| crystal | space group | theory | result |
|---|---|---|---|
| Sr$_{2}$Zn$_{4}$AlSi$_{3}$ | P-4m2, tetragonal | DFT (r2SCAN) | Zn 3d orbital occupancy per atom 9.9; DOS-weighted average of E − E$_{F}$ over occupied Zn 3d states -7.82 eV; Al 3p orbital occupancy per atom 2.8; DOS-weighted average of E − E$_{F}$ over occupied Al 3p states -3.24 eV; Si 3p orbital occupancy per atom 3.9; DOS-weighted average of E − E$_{F}$ over occupied Si 3p states -2.93 eV |
| MgWTe$_{3}$O$_{12}$ | P2, monoclinic | DFT (r2SCAN) | O 2p orbital occupancy per atom 4.9; centre of gravity of the occupied O 2p states with respect to the top of the valence band -3.54 eV |
| GaNb$_{3}$O$_{9}$ | Pmc2$_{1}$, orthorhombic | DFT (r2SCAN) | O 2p orbital occupancy per atom 4.8; centre of gravity of the occupied O 2p states with respect to the top of the valence band -2.23 eV |
| Y3InS6 | Pnnm | DFT (r2SCAN) | Y 4d orbital occupancy per atom 1.7; In 5s orbital occupancy per atom 0.9; centre of gravity of the occupied In 5s states with respect to the top of the valence band -6.26 eV; In 5p orbital occupancy per atom 1.6; S 3p orbital occupancy per atom 4.7; centre of gravity of the occupied S 3p states with respect to the top of the valence band -2.29 eV |
| Sr2ZnAl3 | Cm | DFT (r2SCAN) | Zn 3d orbital occupancy per atom 10; DOS-weighted average of E − E$_{F}$ over occupied Zn 3d states -7.13 eV; Al 3p orbital occupancy per atom 2.8; DOS-weighted average of E − E$_{F}$ over occupied Al 3p states -1.99 eV |
| InNb(PO$_{4}$)$_{2}$(SO$_{4}$) | Cc, monoclinic | DFT (r2SCAN) | P 3p orbital occupancy per atom 1.0; centre of gravity of the occupied P 3p states with respect to the top of the valence band -4.95 eV; S 3p orbital occupancy per atom 1.2; centre of gravity of the occupied S 3p states with respect to the top of the valence band -6.67 eV; O 2p orbital occupancy per atom 4.9; centre of gravity of the occupied O 2p states with respect to the top of the valence band -2.96 eV |
| Sc$_{5}$Ge$_{4}$ | Pnma, orthorhombic | DFT (r2SCAN) | Sc 3d orbital occupancy per atom 1.8; DOS-weighted average of E − E$_{F}$ over occupied Sc 3d states -1.77 eV; Ge 4s orbital occupancy per atom 1.4; DOS-weighted average of E − E$_{F}$ over occupied Ge 4s states -8.45 eV; Ge 4p orbital occupancy per atom 3.3; DOS-weighted average of E − E$_{F}$ over occupied Ge 4p states -2.31 eV |
| Rh2MnSi | P4/mmm | DFT (r2SCAN) | Rh 4d orbital occupancy per atom 8.5; DOS-weighted average of E − E$_{F}$ over occupied Rh 4d states -3.32 eV; Mn 3d orbital occupancy per atom 5.5; DOS-weighted average of E − E$_{F}$ over occupied Mn 3d states -3.34 eV; Si 3p orbital occupancy per atom 2.7; DOS-weighted average of E − E$_{F}$ over occupied Si 3p states -5.41 eV |
| NbCuGe$_{2}$ | P4/nmm, tetragonal | DFT (r2SCAN) | Nb 4d orbital occupancy per atom 4.5; DOS-weighted average of E − E$_{F}$ over occupied Nb 4d states -2.87 eV; Cu 3d orbital occupancy per atom 9.7; DOS-weighted average of E − E$_{F}$ over occupied Cu 3d states -3.85 eV; Ge 4s orbital occupancy per atom 1.3; DOS-weighted average of E − E$_{F}$ over occupied Ge 4s states -9.59 eV |
| Na$_{2}$HoWO$_{4}$(PO$_{4}$) | Ibca, orthorhombic | DFT (r2SCAN) | Ho 5d orbital occupancy per atom 1.2; centre of gravity of the occupied Ho 5d states with respect to the top of the valence band -2.95 eV; W 5d orbital occupancy per atom 3.2; centre of gravity of the occupied W 5d states with respect to the top of the valence band -3.16 eV; P 3p orbital occupancy per atom 1.0; centre of gravity of the occupied P 3p states with respect to the top of the valence band -4.65 eV |
| Yb$_{2}$Be$_{2}$NiSi$_{2}$O$_{10}$ | P2$_{1}$/c, monoclinic | r2SCAN+U | Yb 5d orbital occupancy per atom 1.1; centre of gravity of the occupied Yb 5d states with respect to the top of the valence band -3.62 eV; Yb 4f orbital occupancy per atom 13; centre of gravity of the occupied Yb 4f states with respect to the top of the valence band -1.79 eV; Ni 3d orbital occupancy per atom 8.2; centre of gravity of the occupied Ni 3d states with respect to the top of the valence band -2.69 eV |
| Ba$_{4}$SrMg$_{5}$ | P4/mmm, tetragonal | DFT (r2SCAN) | Ba 5p orbital occupancy per atom 6.0; DOS-weighted average of E − E$_{F}$ over occupied Ba 5p states -14.24 eV |